Task: estimate the r2SCAN+rVV10 result for trigonal ZnMnCrTe3 (P3m1).
Answer: crystal density 6.11 g/cc, energy above the convex hull of competing phases 35 meV/atom, atomisation energy per atom 3.20 eV atom⁻¹ and DOS at the Fermi level 0.15 per eV per atom

Task: estimate the r2SCAN result for Mn3Zn2Ge5 (Amm2).
Answer: volume 17.4 A^3/atom

Task: estimate the r2SCAN result for tetragonal Mn4Ga3Ge(111) surface (P4/mmm).
Answer: workfunction 4.30 eV

Task: estimate the r2SCAN result for monoclinic AuRuO3 (C2/m).
Answer: formation energy -0.68 eV atom⁻¹

Q: What does r2SCAN+rVV10 give for rhombohedral indium monoantimonide (R-3m)?
A: The computed direct gap Eg^dir is 0.06 eV.
In the lab, InSb (ZnS type, F-43m) shows a band gap of 0.17 eV (298 K).

Q: What does r2SCAN give for cubic Zr4CoPd4Sn4 (P-43m)?
A: The magnetization M is 0.00 μ_B/atom.

Q: What does HSE06 give for monoclinic Bi2Mn4O9 (C2/c)?
A: The computed direct gap Eg^dir is 1.79 eV.

Task: estimate the PBEsol+DMFT at 600 K with a fixed double counting, paramagnetic result for hexagonal Ti2Mn3Fe (P63/mmc) (double counting: fixed, bands: pbesol, kelvin: 600).
Answer: Eg (DMFT, paramagnetic) 0.0 eV, DFT+DMFT mass enhancement factor 1.64, DMFT Sommerfeld coefficient per mole of formula units 38.0 mJ/(mol K²), largest long-lived local moment of the paramagnet along a single axis from dynamical mean-field theory 0.68 μ_B and maximum DMFT instantaneous local moment √⟨m_z²⟩ 2.17 μ_B